DFT results

| compound | method | remark | top optical phonon [cm⁻¹] |
|---|---|---|---|
| güggenite (Cu₂MgO₃) | r2SCAN+U+rVV10 | without LO-TO splitting | 598 |